{"formula": "ZrAgAl", "sg": "P-62m", "case": "(10-10) surface, 5.9 Å film", "xc": "r2SCAN meta-GGA", "WF [eV]": 3.8}
{"formula": "triclinic Ag3Zn4Al4", "sg": "No. 2", "case": "(100) slab, 14.1 Å film", "xc": "r2SCAN meta-GGA", "WF [eV]": 4.4}
{"formula": "orthorhombic Cs3H2F", "sg": "No. 71", "case": "(001) slab, 19.6 Å film", "xc": "PET-MAD-S 1.6+D3(BJ) (machine-learned potential)", "E_surf [J/m2]": 0.3}
{"formula": "triclinic Ti2NiAs", "sg": "No. 2", "case": "Pb on the As site, 1 in 8", "xc": "r2SCAN meta-GGA", "a [Å]": 3.611, "cell length b [Å]": 5.049, "cell parameter along the c axis [Å]": 7.091, "⟨d_NN⟩ (dopant site, 9-fold coordination) [Å]": 2.752, "atomic volume change ΔΩ/Ω_0 [%]": 2.179}
{"formula": "tetragonal TiNi2Si2", "sg": "No. 139", "case": "Al on the Si site, 10% Al", "xc": "r2SCAN meta-GGA", "density of states within about 0.4 eV of the Fermi energy [states/eV per atom]": 0.674}
{"formula": "rhombohedral SrMg2Zn2In2", "sg": "No. 166", "case": "(11-20) slab, 6.9 Å film", "xc": "GAM", "remark": "doubtful", "density of states within about 0.2 eV of the Fermi energy [states/eV per atom]": 0.391}
{"formula": "In2Al2AsSb3", "sg": "Pm", "case": "neutral As-on-Al antisite (next to 1 As and 3 Sb), 32-atom cell, from the pure elements", "xc": "DFT-LDA", "remark": "doubtful: it includes the strain energy of another functional's geometry", "defect formation energy [eV]": 1.4}
{"formula": "hexagonal HfRe2", "sg": "No. 194", "xc": "GGA-PBEsol", "V/N [Å^3/atom]": 17}